We ran PET-OMat-S (machine-learned potential) on Ba2TiOF6 (Cc) (-3% uniaxial strain along [010]) and found that its energy relative to the unstrained cell is 2.496 meV/atom and its uniaxial stress, positive in tension is -1.641 GPa.
When ordered Ga<sub>0.625</sub>Al<sub>0.375</sub>Se (No. 156) ((0001) biaxial strain, ε = +3%) is calculated with MACE-MPA-0+D3(BJ) (machine-learned potential), the energy relative to the unstrained cell is 13.26 meV/atom and the mean in-plane stress, positive in tension is 2.731 GPa.